According to HSE06 hybrid DFT, Fe$_{3}$WP$_{6}$O$_{24}$ (R3) has a calculated bandgap energy of 0.00 eV.
At the r2SCAN+rVV10 level, Mn$_{2}$PS$_{6}$ (P$\bar{3}$1m) shows a shear modulus G of 30.9 GPa, a Young's modulus of 74.9 GPa, a Poisson coefficient of 0.21, a mass density of 3.42 g/cm³, a modulus of hydrostatic compression of 29.3 GPa and a universal anisotropy index A^U of 7.7.